First-principles data

At the DFT (r2SCAN) level, the Σ5 (670)/(9-20)[001] asymmetric tilt grain boundary in fcc Cu shows a shortest Cu-Cu distance of 2.28 Å. According to r2SCAN+rVV10, SrTiO3 (perovskite, 4 f.u. cell, 3 Ba in place of Sr) (lowest arrangement found, (001) film at -2% biaxial strain, space group P4mm) (remark: not checked against measurements; for one orientation of the dopants) has a mean bond length of Ba of 2.803 Å, a shortest bond of Ba of 2.751 Å, an effective coordination number of Ba of 11.8, a largest displacement of Ba from its ideal site of 0.11 Å, a mean bond length of Sr of 2.766 Å and a shortest bond of Sr of 2.688 Å. According to r2SCAN+rVV10, hydroxylated α-Al2O3(0001) (15.3 nm⁻² bridging OH) with 5.1 nm⁻² of the OH exchanged for Cl (surface unit cell of 1.37 nm²) (remark: a rebuilt layer, which a real surface needn't reach) has a mean Bader charge (added Cl bonded to 1 Al) of -0.83 e and a mean Cl-Al bond length (added Cl bonded to 1 Al) of 2.136 Å. At the harmonic transition-state theory on r2SCAN+rVV10//rev-vdW-DF2 level, the reaction Ru(EtCp)2* → Ru(cyclo[C(CHCH3)CHCHCHCH])(EtCp)* + H* on Ru(0001) precovered with 7.5 O per nm² (1.59 nm² cell) (remark: the same calculation in rev-vdW-DF2 missed its lab check on clean surfaces' barriers; the barrier may be too high, as the path starts above the reactants' lowest state; may be too fast, as any rise to the separated fragments isn't counted) shows a log10 of the forward rate constant in s⁻¹ (200 °C) of 4.2, a log10 of the forward rate constant in s⁻¹ (300 °C) of 5.8 and a log10 of the forward rate constant in s⁻¹ (400 °C) of 6.8. According to HISS, a near-interface N DB (backed by 2 Si) in the SiO2/Si3N4 stack (within non-crystalline Si3N4, 2.9 Å from interface no. 2) (remark: one site in one model; shallow levels aren't counted) has a stable charge with the Fermi level at the VBM of amorphous Si3N4 of 0.00 e and a stable charge with the Fermi level at the CBM of amorphous Si3N4 of -1 e. At the DFT-PBEsol level, Sr-doped antipolar orthorhombic Pbca ZrO2 with 3.12% Sr on the cation sites and 1.56% charge-compensating O vacancies on the O sites (ε_xx = ε_yy = -1% referred to the polar phase's (111) plane, this phase's own lowest-energy orientation, one SQS realization, Zr31SrO63) (remark: not checked against measurements) shows a shortest edge of the pseudocubic cell of 5.021 Å, a middle edge of the pseudocubic cell of 5.082 Å and a longest edge of the pseudocubic cell of 5.243 Å. According to DFT-PBEsol, the band of the O-H stretch of OH bonded to Si (2 modes per cell) at the reacting site before the step O-H* + SiHCl3 → O-SiHCl2* + HCl on amorphous SiO2 with 4.1 OH per nm² (1.5 nm² cell) (remark: one small patch, and a learned potential made the glass) has a mean length of the stretching bonds of 0.970 Å. At the rev-vdW-DF2 level, Co(CH2CHCH)(CO)3(a) → Co(CO)3(a) + CH2CHCH(a), CoAl(110), Al/Co termination (remark: the program warned about an electronic state) shows a Co-C distance in the transition state (breaking bond) of 2.69 Å, a magnitude of the transition state's imaginary frequency (rigid slab) of 30 cm-1, a net Bader charge on the adsorbate in the transition state of -1.98 e and a zero-point correction to the forward barrier of -0.01 eV. At the HISS level, an Os-for-Zr substitution (Os_Zr) in monoclinic zirconium dioxide (μ_tot(q = -1) = 1 μB, μ_tot(q = -2) = 0 μB) (remark: such values missed their lab check) shows a vertical photoionization energy (electron release from charge -2) of 2.13 eV. At the harmonic transition-state theory on r2SCAN+rVV10//rev-vdW-DF2 level, CHNC(a) → CH(a) + CN(a), CoSi(100), Co/Si termination (remark: the same calculation in rev-vdW-DF2 missed its lab check on barriers; the slab's lower magnetic state isn't used) shows a log10 of the forward rate constant in s⁻¹ (200 °C) of 3.3, a log10 of the forward rate constant in s⁻¹ (300 °C) of 5.1, a log10 of the forward rate constant in s⁻¹ (400 °C) of 6.4 and a log10 of the backward rate constant in s⁻¹ (300 °C, per site at unit coverages) of 1.7. According to DFT (r2SCAN), a Zn atom (bonded to 4 O; 3.22 Å from the defect) at interstitial H (charge -1; as a hydroxyl; nearest metals Zn at 2.5 Å, Zn at 2.7 Å, Zn at 2.8 Å, Ga at 2.9 Å and Ga at 3.0 Å) in amorphous GaZnO_x (Ga/Zn = 1/2) (remark: such values missed their lab check; a learned potential made the glass; it may ionize in a larger cell; metals trap two of the electrons, and in HSE06 such forms are almost never as stable as charge +1) has a quadrupole coupling C_Q of ⁶⁷Zn of 17.7 MHz and a field-gradient asymmetry η of 0.58. According to transition-state theory on RPBE//r2SCAN+rVV10, the reaction S (adatom) + Si (top layer) → S (top layer) + Si (adatom) (an adatom's exchange into the top layer) on bare Si(001)-2×1 surface (surface cell area 2.36 nm²) (remark: not checked against measurements; a bare dimer is flat rather than buckled in some state; its electronic state is in doubt) has a log10 of the rate constant of crossing the barrier in s⁻¹ (400 °C) of -0.6, a log10 of the rate constant of crossing the barrier in s⁻¹ (600 °C) of 2.5, a log10 of the rate constant of crossing the barrier in s⁻¹ (800 °C) of 4.5 and a log10 of the rate constant of crossing the barrier in s⁻¹ (1000 °C) of 5.9. According to optB88-vdW//rev-vdW-DF2, an adlayer of atomic Ru on Ru/Si-terminated CsCl-type RuSi(110) (0.97 nm² surface supercell) (remark: not checked against measurements; the surface itself rearranges; lies above a mixture of thinner and denser layers in rev-vdW-DF2) has a mean formation energy per adsorbate (12.3 per nm², against Ru(s)) of 0.85 eV. At the scalar-relativistic PBE0 level, a single gas-phase pair of neutral Rh and Au atoms (lowest electronic state found, relative to the separated-atom limit) (remark: not checked against measurements) shows an interaction energy (1.5 Å apart) of 27.95 eV, an interaction energy (1.6 Å apart) of 17.28 eV, an interaction energy (1.8 Å apart) of 5.602 eV, an interaction energy (2 Å apart) of 0.637 eV, an interaction energy (2.2 Å apart) of -1.422 eV and an interaction energy (2.4 Å apart) of -2.106 eV. At the DFT (r2SCAN) level, an O atom (bonded to 3 Ga; 3.47 Å from the defect) at an O vacancy (charge 0; the missing O was bonded to 3 Ga; nearest metals Ga at 1.5 Å, Ga at 1.7 Å, Ga at 2.0 Å, Ga at 2.8 Å and Ga at 3.1 Å) in am-Ga2O3 (remark: such values missed their lab check; a learned potential made the glass) shows a quadrupole coupling C_Q of ¹⁷O of -4.37 MHz and a field-gradient asymmetry η of 0.64. At the optB88-vdW//rev-vdW-DF2 level, W(C6H6)2 adsorbed on Si-terminated tetragonal WSi2(112) (remark: the same calculation in rev-vdW-DF2 missed its lab check) shows an adsorption energy (negative if bound) of -1.38 eV and a formation energy (against W(s), CH4(g) and H2(g)) of 13.81 eV. At the DFT (LDA) level, h-BN-like AlN with 16.7% Lu substitution on the cation sublattice, layers constrained to be planar (epitaxial constraint: wurtzite-phase (0001), biaxial strain +1%, single quasirandom configuration, Al40Lu8N48) (remark: not checked against measurements) shows a lattice constant a of 3.220 Å and a lattice constant c of 4.443 Å. At the DFT (r2SCAN) level, Pb-doped polar orthorhombic Hf0.5Zr0.5O2 (Pca2₁) with Pb on 3.12% of cation sites and charge-compensating vacancies on 1.56% of O sites (unstressed, one Zr16Hf15PbO63 special quasi-random structure, single-domain, long axis labelled 1, positive 3 along the polarization relative to the fluorite parent phase) (remark: not checked against measurements) shows an elastic constant C44 of 87 GPa, an elastic constant C55 of 82 GPa and an elastic constant C66 of 116 GPa. According to hybrid DFT (HSE06), Ti on Si's site in β-Si3N4 (space group P63/m) (charge -2, spin 1, about Cs symmetry, nucleus: Si with 4 N at 1.67 to 1.76 Å, 3.32 Å from the atom with the most spin, mean of 2 alike) (remark: the isotropic part lacks core polarization) has an isotropic ²⁹Si hyperfine coupling a of -14.6 MHz and an axial ²⁹Si hyperfine coupling b (A∥ = a + 2b) of -0.56 MHz. At the HSE06 on r2SCAN geometries level, an O atom (bonded to 1 In, 2 Ga and 1 Zn; to 1 In and 2 Ga without the defect; 2.78 Å from the defect) at an O vacancy (charge 0; the missing O was bonded to 2 In, 1 Ga and 1 Zn; nearest metals Ga at 1.6 Å, In at 1.7 Å, Zn at 2.1 Å, In at 2.5 Å and In at 3.5 Å) in amorphous In-Ga-Zn-O (In:Ga:Zn = 2:3:1) (remark: such values missed their lab check; a learned potential made the glass) shows a quadrupole coupling C_Q of ¹⁷O of 3.54 MHz. At the r2SCAN-D4//ωB97X-D3(BJ) level, bond scission in a free AcOH molecule to form HOCO and CH3 (parent molecule: acetic acid) (remark: not checked against measurements) shows a bond dissociation energy at 0 K of 3.77 eV. According to HSE06 on r2SCAN geometries, an In atom (neighbours O at 2.08, 2.15, 2.18, 2.24, 2.27 and 2.28 Å; nearest metal Ga at 3.01 Å; 4.54 Å from the defect) at an O vacancy (charge +1; the missing O was bonded to 1 Ga and 3 Zn; nearest metals Zn at 2.1 Å, Zn at 2.2 Å, Zn at 2.5 Å, Ga at 2.5 Å and Ga at 3.1 Å) in amorphous In-Ga-Zn oxide (In:Ga:Zn = 1:3:6) (remark: a learned potential made the glass; this form is never the stable one in HSE06) has a net s spin on the atom (in its PAW sphere) of -0.001 electrons, a net p spin on the atom (in its PAW sphere) of -0.001 electrons and a net d spin on the atom (in its PAW sphere) of 0.000 electrons. According to a collision-limit estimate on ωB97M-V//PBE0-D3(BJ), the gas-phase reaction SnH3(iBu) → SnH3 + iBu (remark: not checked against measurements) has a log10 of an upper bound on the high-pressure rate constant in s⁻¹ (200 °C) of -11.4, a log10 of an upper bound on the high-pressure rate constant in s⁻¹ (300 °C) of -6.1 and a log10 of an upper bound on the high-pressure rate constant in s⁻¹ (400 °C) of -2.4. At the rev-vdW-DF2 level, an adatom of sulfur on the (111)-oriented iridium surface (1.7 S/nm², most stable site) shows a vibrational frequency of S in the fixed host (lowest of three modes) of 238 cm⁻¹, a vibrational frequency of S in the fixed host (middle of three modes) of 243 cm⁻¹ and a vibrational frequency of S in the fixed host (highest of three modes) of 365 cm⁻¹. At the DFT (r2SCAN) level, Ni migration by the vacancy mechanism in Ti2N (space group P42/mnm) (on Ti's site, paired with a vacancy of Ti, rich limits set by the pure elements or spontaneous vacancies, ignoring other compounds) (remark: this method missed its lab check; diffusion in real samples may be far faster) shows an activation energy of diffusion with equilibrium vacancies (Ti-rich) of 5.70 eV and an activation energy of diffusion with equilibrium vacancies (N-rich) of 3.50 eV. According to detailed balance with unit sticking on optB88-vdW//rev-vdW-DF2, Al(Me-amd)(CH3)2 adsorbed on Ni(111) (Me-amd: N,N'-dimethylacetamidinate) (remark: the same calculation in rev-vdW-DF2 missed its lab check on binding energies) has a log10 of the desorption rate constant in s⁻¹ (200 °C) of 1.3, a log10 of the desorption rate constant in s⁻¹ (300 °C) of 4.7 and a log10 of the desorption rate constant in s⁻¹ (400 °C) of 7.1. At the HSE06 on r2SCAN geometries level, an O atom (bonded to 1 In, 1 Ga and 1 Zn; 3.01 Å from the defect) at an O vacancy (charge 0; the missing O was bonded to 1 In, 1 Ga and 1 Zn; nearest metals Ga at 1.5 Å, In at 1.9 Å, Zn at 2.2 Å, Ga at 3.3 Å and Ga at 3.4 Å) in amorphous InGaZnO4 of low density (4.75 g/cm³) (remark: such values missed their lab check; a learned potential made the glass) shows a quadrupole coupling C_Q of ¹⁷O of 4.99 MHz. At the PBE0-D3(BJ)//ωB97X-D3(BJ) level, the gas-phase dissociative ionization e⁻ + TiCl3(NCO) → TiCl3⁺ + NCO + 2 e⁻ (remark: not checked against measurements) shows a thermochemical threshold energy at 0 K of 12.95 eV. At the harmonic transition-state theory on rev-vdW-DF2 level, Si3H8_ad → SiH3SiHSiH3_ad + H_ad on RhSi(011) (MnP-type, Si-terminated, axes b < a < c) (remark: this method missed its lab check on barriers; it probably has a faster way to split) shows a log10 of the forward rate constant in s⁻¹ (200 °C) of 5.7, a log10 of the forward rate constant in s⁻¹ (300 °C) of 7.4, a log10 of the forward rate constant in s⁻¹ (400 °C) of 8.6 and a log10 of the reaction probability per collision from the gas (300 °C) of -1.8. According to optB88-vdW//r2SCAN+rVV10, MoOF4 adsorbed on Cu2O(100) with a bridging OH density of 5.6 nm⁻², as a model of the native oxide on Cu (1.43 nm² surface unit cell) (remark: not checked against measurements; an electron probably moves on adsorption) has a molecular adsorption energy (negative if bound) of -1.52 eV. At the hybrid DFT (HSE06) level, interstitial H near the interface in model 2 of a-SiO2 on a-InGaZnO4 (amorphous SiO2 layer, 4.0 Å away from interface 2, bonded to 1 oxygen when the charge is +1 and to 1 silicon when it is -1) (remark: one site in one model; its depth differs with its charge; this method missed its lab check) shows an effective correlation energy U (charge 0) of -3.09 eV. According to PBEsol on r2SCAN+rVV10 geometries, a substrate-free Hf0.5Zr0.5O2 film with a thickness of 6 cation layers, cut parallel to the (001) plane of the polar Pca21 crystal (polar axis c, Hf and Zr in alternate planes, 1×2 cell, with 2 × (OH⁻ added on the positive face and H⁺ added on the negative face), doped with 2 Gd for Hf and 1 O vacancy per 53 Å² cell, dopants in the outermost cation layer at the polarization's negative face) (remark: the same calculation in r2SCAN+rVV10 missed its lab check; the doped film is only metastable with the dopants in the middle) has a segregation energy from the film's middle (negative if favorable) of -0.496 eV per Gd.